SiH2SiH2* → 2SiH2* step on Si-terminated Mo3Si(110) + 5.9 O/nm², 1.35 nm² cell by rev-vdW-DF2 (remark: the saddle has no imaginary mode on a rigid slab; the layer rearranges into a higher form than its reference, and a lower one may exist) -> Si-Si distance in the transition state (breaking bond) 3.40 Å, net Bader charge on the adsorbate in the transition state -0.15 e, zero-point correction to the forward barrier -0.01 eV
elementary step SiH3SiH2SiH2(ad) → SiH3SiH2(ad) + SiH2(ad) on HfSi(210) terminated by Si atoms (axis order b < c < a) by rev-vdW-DF2 (remark: the saddle has no imaginary mode on a rigid slab) -> Si-Si distance in the transition state (breaking bond) 3.25 Å, net Bader charge on the adsorbate in the transition state -1.28 e, zero-point correction to the forward barrier -0.05 eV